## β-MoB2
r2SCAN results
formation energy: -0.45 eV/atom
experimental value: MoB2 (hexagonal, P6/mmm): formation enthalpy -96.3 kJ/mol (298 K)

## Sr3Ir/a-ZrO2
r2SCAN results
remark: a learned potential made the glass
work function of the parted electrode: 2.62 eV

## Ir (111)/corundum-structured In2O3 (0001) interface
r²SCAN+rVV10 results
spacing: 2.36 Å

## RuAl (100) on top of SnO2 (110)
r²SCAN+rVV10 results
remark: this method failed a lab check: work of separation
work of separation: 2.37 J/m²

## ZrTa3W4 (Im-3m)
r2SCAN results
volume: 17.2 Å³/atom

## LiCl (100) on top of K3AuO (110), lattice match 2
r²SCAN+rVV10 results
work of separation: 0.398 J/m²
shortest distance across: 1.75 Å
interface dipole: 1.27 eV

## InGaZnO4 (11-20) with a hexagonal La (0001) overlayer
r²SCAN+rVV10 with HSE06 band edges results
remark: this method failed a lab check: a barrier's change between two metals on one substrate
electron barrier: -0.186 eV
hole barrier: 3.17 eV

## WC (10-10) on top of HfN (100)
r²SCAN+rVV10 results
work of separation: 3.64 J/m²
shortest distance across: 2.22 Å
contact potential: 3.33 eV